crystal	symmetry	functional	result
Al2Fe2Se5	Cm, #8	r²SCAN+U+rVV10	exfoliation energy 15.4 meV/Å²; exfoliation energy without the dispersion term 2.57 meV/Å²
Ta2MoSeS5	Cm	r²SCAN+rVV10	exfoliation energy 23.5 meV/Å²; exfoliation energy without the dispersion term 4.8 meV/Å²
TiTe5	Cmcm	vdW-DF3-opt2	exfoliation energy 19.19 meV/Å²
BiScTe3	R3m, #160	r²SCAN+D4	exfoliation energy 19.2 meV/Å²
MgBr2	R-3m	r²SCAN+rVV10	exfoliation energy 11.5 meV/Å²; exfoliation energy without the dispersion term 2.02 meV/Å²
AsInTe3	P2_1/m, #11	vdW-DF-cx	exfoliation energy 24.2 meV/Å²
NbPd2Te3	P2_1/m, #11	r²SCAN+rVV10	exfoliation energy 25.2 meV/Å²
Cl2GdH	P6_3/mmc, #194	r²SCAN+rVV10	exfoliation energy 12.9 meV/Å²
As2Ba4I	R-3m, #166	r²SCAN+rVV10	exfoliation energy 33.9 meV/Å²
LiH5C3O4	P2_1/c, #14	r²SCAN+rVV10	exfoliation energy 11.83 meV/Å²
alpha-SeSn	Pnma, #62	r²SCAN+rVV10	exfoliation energy 32.3 meV/Å²; depth of a free layer's highest filled level below the vacuum's 4.658 eV; net moment of a free layer 0 μB per nm²; calculated excess of a free layer's least direct gap over its band gap 0.17 eV; calculated excess of a free layer's band gap over the crystal's 0.53 eV
CaB2N2H10	C2	r²SCAN+rVV10	exfoliation energy 17.4 meV/Å²